{"formula": "rhombohedral ordered Ga0.625Al0.375N", "sg": "R3m", "xc": "HLE16", "calculated smallest direct gap [eV]": 3.039}
{"formula": "orthorhombic InLaTe2", "sg": "Amm2", "xc": "DFT-HSE06", "calculated smallest direct gap [eV]": 0.599}
{"formula": "rhombohedral ordered AlP0.8As0.2", "sg": "R3m", "xc": "DFT-HSE06", "calculated smallest direct gap [eV]": 3.137}
{"formula": "monoclinic AlInO7Si2", "sg": "C2", "xc": "PBE0", "calculated smallest direct gap [eV]": 6.220}
{"formula": "rhombohedral ordered Mg0.4Zn0.6S0.2Te0.8", "sg": "R3m", "case": "+1.5% (11-20) biaxial strain", "xc": "DFT-HSE06", "calculated smallest direct gap [eV]": 1.951}
{"formula": "orthorhombic KLiO", "sg": "Cmce", "case": "sheared by +1.5% between the [100] and [010] axes", "xc": "DFT-HSE06", "calculated smallest direct gap [eV]": 4.127}
{"formula": "rhombohedral KNbO3", "case": "sheared by +1.5% between the [11-20] and [1-100] axes", "xc": "r2SCANh", "calculated smallest direct gap [eV]": 4.442, "energy relative to the unstrained cell [meV/atom]": 0.700, "shear stress [GPa]": 1.151}
{"formula": "monoclinic GaLaSe2", "sg": "P2_1", "case": "+3% (001) biaxial strain", "xc": "DFT (LDA)", "calculated smallest direct gap [eV]": 0.770}